PET-OMAD-S (machine-learned potential) predicts that In2Si (C2/m) has a volume per atom of 22.6 Å³ per atom.
LMBJ predicts that Fr2AsOF5 (I4mm) (remark: doubtful) has a harmonic average of the effective mass of holes over crystal directions of 3.810 m0.
SCAN+rVV10 predicts that ruthenium(III) oxide (R-3c) has a formation energy of -1.03 eV atom⁻¹.
HSE06 predicts that WPdPt (Cmcm) has a near-Fermi-level density of states (DOS, window half-width ≈ 0.2 eV) of 0.483 states/eV per atom.
PBEsol predicts that Cd2MgSeTe2 (Cm) has a formation energy of -0.60 eV atom⁻¹.
EV93 predicts that YZrTaO6 (P42nm) has a calculated E_g of 3.59 eV.
PET-MAD-S 1.6 (machine-learned potential) predicts that Mg2PtSn (P4/mmm) has a volume per atom of 19.2 Å³ per atom.
MN12-SX gives 4H-silver (biaxial ε_∥ = -1%, (0001) plane) a calculated E_g of 0.00 eV. As measured, unstrained Ag (Fm-3m) has a band gap of 0 eV (a metal, no gap).
PBEsol gives HfZrN2O (I4mm) (under uniaxial strain of +1.5% in the [110] direction) a volume per atom of 17.5 Å³ per atom.
r2SCAN+D3(BJ) gives K2NiF4-type Rb2MgF4 a static dielectric constant κ of 5.5.
PET-MAD-S 1.6 (machine-learned potential) predicts that AgZrZnSn (Pmmm) has a compression modulus of 98 GPa.
PET-OMat-S (machine-learned potential) gives SnGeSi4 (Imm2) (at 0.5 GPa) a volume per atom of 23.0 Å³ per atom.